formula & space group & system & functional & remark & result \\
\hline
beta-Ga2O3 & C2/m & complex formed by a Ca-for-Ga substitution and a Si-for-Ga substitution, charge 0, on the Ga site with 6 O at 1.94 to 2.07 Å and the Ga site with 4 O at 1.84 to 1.87 Å, atom: Ca with 6 O at 2.20 to 2.30 Å, part of the defect & PBEsol ΔSCF on r2SCAN geometries & such values missed their lab check, which had only other elements & core-level Ca 2p binding-energy shift (relative to Ca on Ga's site at charge -1) 0.55 eV \\
baddeleyite-type HfO2 & - & complex formed by a C-for-O substitution and a Ca-for-Hf substitution, charge +2, on the O site with 3 Hf at 2.04 to 2.14 Å, atom: Ca with 6 O at 2.19 to 2.35 Å and 1 C at 2.52 Å, part of the defect & HSE06 ΔSCF on r2SCAN geometries & such values missed their lab check, which had only other elements & core-level Ca 2p binding-energy shift (relative to Ca on Hf's site at charge -2) 1.36 eV \\